## monoclinic Hg₆SSe₅ in No. 5, Sb_Se center (site 2 of 3), sublattice concentration 1/15
r²SCAN+D3(BJ) results
net spin moment of the cell: 1 μB
largest spin moment on one atom: 0.286 μB

## orthorhombic BaTiO₃ in No. 20, Y_Ba center (site 1 of 2), sublattice concentration 1/6
SOGGA results
remark: doubtful: the moment doesn't fit the electron count, so bands are partly filled on this k-mesh
net spin moment of the cell: 0.827 μB
largest spin moment on one atom: 0.307 μB

## Mg2GeO4 in Fd-3m, Au substituting for Ge, 1 in 8
r²SCAN results
net spin moment of the cell: 3 μB
largest spin moment on one atom: 0.980 μB

## hawleyite (CdS), Gd_Cd center, sublattice concentration 1/16
EV93 results
remark: doubtful
net spin moment of the cell: 6.829 μB
largest spin moment on one atom: 6.547 μB